First-principles data

Crystal & Space group & Case & expt. & Functional & Remark & Result \\
\hline
WMoN2 & P3m1 & neutral C interstitial, 36-atom cell & - & DFT-LDA & - & max. displacement of host atoms 1.102 Å \\
In2Al2N3P & Cm & S_N center (next to 2 Al), on 1 of 12 sublattice sites & - & DFT (PBEsol) & - & energy of substitution 0.22 eV \\
alpha-cristobalite SiO2 & - & Cu_i^{0} center, 24 atoms/cell & - & PBE+U & - & total spin moment per cell 0.926 μB; largest local magnetic moment (spin contribution) 0.214 μB \\
A-type Sc2O3(0001) surface & - & 11.1 Å thick layer & - & DFT (PBEsol) & - & surface energy per unit area 0.61 J/m2 \\
Na3ClI2 & P-3m1 & (11-20) surface, 6.6 Å film & - & BLYP & doubtful: it includes the strain energy of another functional's geometry & surface energy per unit area 0.17 J/m2 \\
MoWCo4 & F-43m & - & - & WC & - & density of electronic states g(E) within roughly 0.4 eV on either side of the Fermi level 1.508 states/eV per atom; degree of spin polarisation around E_F -16.61 %; largest local magnetic moment (spin contribution) 0.562 μB \\
SnWS3Se & P3m1 & As_Se center, -1% (0001) epitaxial strain, dopant fraction 1/4 & - & PBE+D3(BJ) & - & a-axis length 3.362 Å; lattice parameter c 11.90 Å; ⟨d⟩ from the doped site to its 3 NNs 2.582 Å; per-atom volume change ΔV/V_0 -1.813 % \\
In3P2As(010) surface & Imm2 & 6.4 Å thick layer & - & RPBE & - & electron affinity χ 4.16 eV \\
CoRuSi4 & P4/mmm & - & - & DFT (r2SCAN) & - & density of electronic states g(E) within roughly 0.4 eV on either side of the Fermi level 0.362 states/eV per atom \\
Sn3Si & P-4m2 & - & - & DFT (PBEsol) & - & theoretical band gap 0.00 eV \\
BaCaZr2O6(100) surface & Imm2 & 11.7 Å thick layer & - & AM05 & - & electron affinity χ 1.41 eV \\
SrCa2F6(10-10) surface & P-3m1 & 10.2 Å thick layer & - & PW91 & - & electron affinity χ 0.68 eV \\
CaMg3CdO5 & Imm2 & - & - & DFT (PBEsol) & - & D_calc 4.563 g cm⁻³; mean nearest-neighbour distance 2.165 Å; a-axis length 3.133 Å; b-axis lattice constant 4.514 Å; lattice parameter c 15.72 Å; mean bond length at the Mg site for 6-fold coordination 2.203 Å \\
corundum-type In2O3 & R-3c & (0001) surface, 9.7 Å film & In2O3 (Ia-3): electron affinity = 4.5 eV & DFT (PBE) & - & electron affinity χ 4.98 eV \\
ordered CdS0.8Se0.2 & Cm & Mn_Cd center (site 3 of 5), on 1 of 15 sublattice sites & - & WC & doubtful: it includes the strain energy of another functional's geometry & energy of substitution 0.28 eV \\
Zr2P2ClBr & - & sheet, at an in-plane biaxial strain of -2% & - & DFT (PBEsol) & doubtful & work function 3.96 eV \\
CsKBr2 & P-3m1 & - & - & HSE06@PBE & - & theoretical lowest direct band-gap energy E_dir 5.511 eV \\
spinel Si3N4 & - & Bi_Si center (6-fold site), on 1 of 12 sublattice sites & - & MACE-MPA-0+D3(BJ) (machine-learned potential) & - & energy of substitution 8.95 eV \\
fluorite CdF2(111) surface & - & 12.7 Å thick layer & CdF2 (Fm-3m): ionisation energy = 11.7 eV (photoemission threshold, Ar-sputtered and annealed surface, UPS) & HSE06@PBE & - & E_vac − E_VBM 9.99 eV \\
YCu2Ge2(100) surface & I4/mmm & 4.0 Å thick layer & - & DFT (PBE) & - & density of electronic states g(E) within roughly 0.2 eV on either side of the Fermi level 0.301 states/eV per atom \\
HfSiC2 & P63mc & (11-20) surface, 6.6 Å film & - & DFT (PBE) & - & surface energy per unit area 1.32 J/m2 \\
Ta2NbN3 & P-6 & V_Nb^{0} center, 36 atoms per supercell, pure elements as reference & - & DFT (r2SCAN) & doubtful: it includes the strain energy of another functional's geometry & formation energy E_f 4.19 eV \\
M'-type YTaO4(010) surface & - & 10.8 Å thick layer & - & PW91 & - & surface energy per unit area 0.68 J/m2 \\
Heusler Co2ZnGe(110) surface & - & 6.0 Å thick layer & - & DFT-LDA & - & work function 5.01 eV \\
GeAsSe & Pnna & - & - & PBE+D3(BJ) & - & electron band mass 0.42 mₑ \\
2H-WTe2 & P63/mmc & sheet, 1 layer & - & SCAN & - & hole eff. mass (directional harmonic avg.) 0.386 mₑ \\
Mg2AsI(11-20) surface & R3m & 4.5 Å thick layer & - & DFT (PBE) & - & mean nearest-neighbour distance 2.583 Å; geometric slab thickness excluding atomic radii 3.042 Å; shortest interatomic distance 2.488 Å \\
InGaAl2O6 & R3 & - & - & DFT (PBEsol) & - & a-axis length 5.021 Å; lattice parameter c 13.34 Å; D_calc 5.720 g cm⁻³; mean nearest-neighbour distance 1.911 Å; mean bond length at the Al site for 6-fold coordination 1.935 Å \\
Sn2PtS3Se3 & - & sheet & - & DFT (PBE) & - & theoretical largest energy gap near the Fermi level 1.032 eV; theoretical HOMO-LUMO gap 1.032 eV \\
CoNi2Si6 & Immm & (001) surface, 5.7 Å film & - & DFT (PBE) & - & density of electronic states g(E) within roughly 0.2 eV on either side of the Fermi level 0.506 states/eV per atom \\
ZrTiSeS3O2 & - & sheet & - & DFT (PBEsol) & - & mean nearest-neighbour distance 2.062 Å; out-of-plane distance between the outermost atoms 6.096 Å; a-axis length 3.393 Å; b-axis lattice constant 4.823 Å; avg. NN distance (S) 2.248 Å; avg. NN distance (O) 1.798 Å \\
ordered NiGe0.5Si0.5(100) surface & Pmn21 & 8.4 Å thick layer & - & DFT (PBE) & doubtful: it includes the strain energy of another functional's geometry & surface energy per unit area 1.80 J/m2 \\